DFT results

Task: estimate the r2SCAN ΔSCF result for the O atom (of those within 4 Å) whose 1s level changes most at an O vacancy holding one H (charge -1; with two electrons trapped on metals) in amorphous InGaZnO_x (In/Ga/Zn molar ratio 10/1/1) (remark: not checked against measurements; a learned potential made the glass; without the cell's charged background, about 0.2 eV higher per unit of positive charge; most sites may ionize in a larger cell; some sites aren't minima in HSE06; some sites include a lasting rearrangement of the glass; most sites are probably less stable than at charge +1).
Answer: O 1s XPS binding energy shift from the oxygen average of the defect-free film, mean of the 3 sites coordinated to 3 In and 1 Zn -0.11 eV and average O 1s binding energy shift of the 3 O atoms coordinated by 4 In, with respect to the O average in the defect-free film -0.25 eV

Q: What does LAK ΔSCF on r2SCAN geometries give for a hydroxyl's O at interstitial H (charge -1; with two electrons trapped on metals) in amorphous Ga-Zn oxide (Ga:Zn = 5:1) (remark: a learned potential made the glass; without the cell's charged background, about 0.2 eV higher per unit of positive charge; some sites may ionize in a larger cell; some sites aren't minima in HSE06; most sites include a lasting rearrangement of the glass)?
A: The average O 1s binding energy shift of 36 sites with respect to the O average in the defect-free film is 0.89 eV, the O 1s core-level binding energy shift relative to the O average in the defect-free film (minimum over 36 sites) is -0.06 eV, the O 1s BE shift vs. the defect-free film's O mean (highest of 36 sites) is 1.79 eV, the average O 1s binding energy shift of the 20 O atoms coordinated by 2 Ga, with respect to the O average in the defect-free film is 0.95 eV, the O 1s XPS binding energy shift from the oxygen average of the defect-free film, mean of the 6 sites coordinated to 2 Ga and 1 Zn is 0.74 eV and the O 1s XPS binding energy shift from the oxygen average of the defect-free film, mean of the 7 sites coordinated to 1 Ga and 1 Zn is 0.66 eV.

Task: estimate the LAK ΔSCF on r2SCAN geometries result for an O atom (of a hydroxyl; neighbours Ga at 1.91 Å (which has 3 O), Ga at 2.00 Å (5 O); H at 0.963 Å; 0.96 Å from the defect) at interstitial H (charge -1; as a hydroxyl; nearest metals Ga at 2.5 Å, Ga at 2.6 Å, Ga at 3.1 Å, Ga at 3.1 Å and Ga at 3.2 Å) in Ga₂O₃ (amorphous) (remark: a learned potential made the glass; metals trap two of the electrons; includes a lasting rearrangement of the glass; without the cell's charged background, about 0.2 eV higher per unit of positive charge).
Answer: O 1s XPS binding energy shift vs. the mean over O atoms in the defect-free film 0.47 eV

Task: estimate the HSE06 ΔSCF on r2SCAN geometries result for an O atom (neighbours Zn at 1.88 Å (which has 4 O), Zn at 1.88 Å (4 O), In at 2.03 Å (5 O); 2.48 Å from the defect) at interstitial H (charge -1; as H on metal; nearest metals In at 1.8 Å, In at 2.0 Å, Zn at 2.4 Å, Zn at 2.7 Å and In at 3.2 Å) in amorphous InGaZnO_x (In/Ga/Zn molar ratio 2/1/2) (remark: not checked against measurements; a learned potential made the glass; usually not the lowest form at this charge; without the cell's charged background, about 0.2 eV higher per unit of positive charge).
Answer: O 1s XPS binding energy shift vs. the mean over O atoms in the defect-free film -0.81 eV